According to r2SCAN0, PbZn$_{5}$S$_{3}$Se$_{3}$ (space group Cm) (with the lattice vectors of PbCd$_{5}$S$_{3}$Se$_{3}$) has a calculated E$_{g}$^dir of 3.401 eV.
At the PBE+D3(BJ) level, Sn$_{2}$GeSe$_{6}$ (space group C2/m) ((001) in-plane biaxial strain of +2.4%, no out-of-plane cell relaxation) shows a strain energy of 7.350 meV per atom and an average in-plane stress (tensile positive) of 1.908 GPa.
According to GGA-PBEsol, Ag3NO4 (space group P-43n) (remark: without LO-TO splitting) has a highest-frequency Γ mode without LO–TO splitting of 810 cm^-1.
At the SevenNet-0 (machine-learned potential) level, Zn$_{2}$InAl$_{3}$O$_{8}$ (space group R$\bar{3}$m) shows a G$_{H}$ of 75.90 GPa, a Young's modulus (Voigt–Reuss–Hill average) of 197.9 GPa, a C$_{11}$ of 281.7 GPa, a C$_{12}$ of 113.5 GPa, a C$_{13}$ of 100.4 GPa and a C$_{33}$ of 321.8 GPa.
At the GGA-PBE level, Ag$_{2}$Li$_{3}$Cl$_{4}$Br (space group R3m) shows an average volume per atom of 24.2 Å³/atom.
According to GGA-PBE, MgCdZn2Se4 (space group Pm) (+0.8% biaxial strain in the (001) plane) has an a of 6.933 Å, a length of lattice vector b of 4.210 Å, a c-axis length of 7.169 Å, a calculated density of 4.630 g cm⁻³, a mean NN distance of 2.529 Å and a minimum first-shell coordination distance d$_{min}$ of Zn of 2.489 Å.
According to HSE06@PBE, tetragonal strontium tungstate (at p = 10 GPa) has a calculated band gap of 6.34 eV.
At the PET-MAD-S 1.6 (machine-learned potential) level, ordered Ge$_{0.75}$Sn$_{0.25}$ (space group P3m1) shows a formation energy from the elements of 0.06 eV atom⁻¹.
According to PBEsol+D3(BJ), Bi$_{3}$Sb (space group R3m) ((0001) in-plane biaxial strain of +1.5%, no out-of-plane cell relaxation) has a lowest optical-branch frequency at the BZ center (negative for an imaginary mode) of 53.16 cm^-1.
According to r²SCAN, double perovskite cesium sodium yttrium chloride (with the lattice vectors of Cs$_{2}$NaLaCl$_{6}$) has an effective mass of electrons of 1.74 mₑ.
At the GGA-PBE level, MoCo2Al (space group Fm-3m) shows a near-Fermi-level density of states (DOS, window half-width ≈ 0.2 eV) of 0.852 states/eV per atom, an average Fermi velocity of 2.495 10⁵ m/s, a spin polarization near the Fermi level of 33.11 % and a highest spin magnetic moment among all atomic sites of 1.128 Bohr magnetons.
According to GGA-PBE, ZnPdO$_{2}$ (space group Pmna) (ε$_{biax}$ = -2% in the (010) plane) has a longest center-to-vertex distance in the Zn coordination polyhedron of 2.028 Å and a strain perpendicular to the (010) plane of 3.109 %.